Simulation summary

## monolayer MoS₂–a-Ta₀.₉Be₀.₁O₂.₃₅ interface
dielectric-dependent PBE0 results
remark: a learned potential made the glass; this method failed its lab check
computed insulator band gap: 5.465 eV

## CrP₂ in contact with SiGe(001)
r²SCAN with HSE06 band edges results
remark: this method failed its lab check
n-SBH: 0.56 eV
p-SBH: 0.47 eV

## largely disordered Zr₃Ir/a-ZrO₂ interface, with 4.5 interfacial O atoms per nm²
r2SCAN meta-GGA results
remark: a learned potential made the glass
work function of the separated electrode: 3.628 eV

## YZn on CdSe(10-10)
r²SCAN with HSE06 band edges results
remark: this method failed its lab check
n-SBH: -0.23 eV
p-SBH: 1.64 eV

## amorphous B0.7Mg0.3O1.35 on GaN
r²SCAN with hybrid band edges results
remark: a learned potential made the glass
valence-band offset ΔEv (hole barrier): 1.69 eV

## GaAs₀.₉₃₇₅Sb₀.₀₆₂₅/Ge heterojunction, strained to Ge (110)
HSE06 with spin–orbit coupling results
valence band offset Ev(first layer) − Ev(second layer): -0.463 eV
computed energy gap of the first layer: 1.147 eV
computed energy gap of the second layer: 0.716 eV

## La₃Sn₇ in contact with ZnO(101̄0)
r2SCAN meta-GGA results
interfacial energy per unit area (γ_int): -1.37 J/m2

## film of NiSi₂(111) on ZnO(0001)A
r²SCAN+rVV10 results
remark: this method failed a lab check: work of separation
interfacial work of separation: 2.22 J/m2

## largely disordered NbNi/a-ZrO₂ interface, with 2 interfacial O atoms per nm²
r²SCAN with HSE06 band edges results
remark: a learned potential made the glass; doubtful
p-SBH: 3.976 eV

## Mg in place of Al or In at the interface of In0.5Al0.5As on InP(001), 1.43×10¹⁴ per cm²
r2SCAN meta-GGA results
E(In site, bulk InP) − E(main interface site): 0.06 eV
relative energy ΔE (substituting for In in InP atomic layer 7, main interface site = 0): 0.06 eV
relative energy ΔE at the substitutional In site in the third atomic layer of InP (main interface site taken as zero): 0.01 eV
energy change on moving the impurity from the main interface site to the In site in the first atomic layer of InP: 0.00 eV
E(In site, bulk In₀.₅Al₀.₅As) − E(main interface site): 0.07 eV
E(Al site, bulk In₀.₅Al₀.₅As) − E(main interface site): -0.01 eV

## InP(110) on top of CuGaTe₂(110)
r²SCAN+rVV10 with HSE06 band edges results
valence band offset Ev(film) − Ev(substrate): -0.68 eV

## AlInAs₂(100) [zincblende (110)] on top of NaMgAs(001)
r²SCAN+rVV10 with HSE06 band edges results
valence band offset Ev(film) − Ev(substrate): -0.73 eV
conduction band offset Ec(film) − Ec(substrate): -1.09 eV

## V in contact with ZnO(0001̄)
r2SCAN meta-GGA results
interfacial energy per unit area (γ_int): -2.89 J/m2

## vertical GaS/WSi₂N₄ heterostructure of monolayers
r²SCAN+rVV10 with HSE06 band edges results
remark: this method failed a lab check: barrier for holes
valence band offset Ev(bottom layer) − Ev(top layer): 1.126 eV

## film of TiAl(110) on hexagonal ZnS(101̄0) [4H polytype]
r²SCAN+rVV10 results
shortest film–substrate distance: 2.42 angstrom
interface dipole potential step ΔV: -0.43 eV

## Al(111) on top of C40-type TaSi₂(112̄1)
r²SCAN+rVV10 results
interfacial work of separation: 2.64 J/m2
min(W_sep, 2γ_metal): 2.06 J/m2
equilibrium wetting angle θeq: 0 °
interface distance d_int: 1.94 angstrom

## IrSi in contact with Si(001), with segregated Ga
r2SCAN meta-GGA results
interfacial energy per unit area (γ_int): 1.19 J/m2

## film of InGaAs₂(100) [zincblende (110)] on ScTaO₄(110)
r²SCAN+rVV10 results
interfacial work of separation: 0.51 J/m2
shortest film–substrate distance: 1.95 angstrom
interface dipole potential step ΔV: 0.53 eV

## Er₅Ga₃ in contact with AlGaN₂(0001)
r²SCAN with HSE06 band edges results
remark: this method failed its lab check; 4f levels left out
n-SBH: 2.12 eV
p-SBH: 2.07 eV

## film of Ta₄N₅(100) on InGaSb₂(001) [zincblende (100)]
r²SCAN+rVV10 results
remark: this method failed a lab check: work of separation
interfacial work of separation: 1.66 J/m2

## Mo2S3 on AlGaN2(0001)
r2SCAN meta-GGA results
interfacial energy per unit area (γ_int): 1.70 J/m2

## film of Zr₂Ni(101) on LiTaO₃(112̄0)
r²SCAN+rVV10 results
shortest film–substrate distance: 1.93 angstrom
interface dipole potential step ΔV: 0.05 eV

## Ba₃W₂O₉(112̄3) on top of rhombohedral LaAlO₃(112̄0)
r²SCAN+rVV10 with HSE06 band edges results
valence band offset Ev(film) − Ev(substrate): -0.75 eV
conduction band offset Ec(film) − Ec(substrate): -1.07 eV

## ZnSe₀.₅₆₂₅Te₀.₄₃₇₅/MgSe heterojunction, strained to InP (001)
HSE06 with spin–orbit coupling results
conduction band offset Ec(second layer) − Ec(first layer): 0.215 eV
valence band offset Ev(first layer) − Ev(second layer): 1.424 eV
computed energy gap of the first layer: 1.885 eV
computed energy gap of the second layer: 3.524 eV